| formula | system | method | remark | Hf 4f7/2 binding energy shift relative to the substrate peak [eV] | Hf 4f7/2 initial-state shift vs. the substrate line [eV] | Hf 4f7/2 core-level shift from the substrate line (final-state part only) [eV] |
|---|---|---|---|---|---|---|
| hydroxylated monoclinic HfO2(001), with 7.6 bridging OH per nm² | surface Hf atom (bonded to 6 O, and to 2 F of the adsorbate; 1.3 Å below the adsorbate-free surface's top heavy atom) beside reacted XeF2 (split into Xe (with no bond to the surface) and 2 × F (on Hf)), coverage 0.95 per nm² | r²SCAN ΔSCF on r²SCAN+rVV10 geometries | its lab check passed, but had no case like this; other products may be lower; less sure for a transition metal in a compound | 0.47 | 0.21 | 0.26 |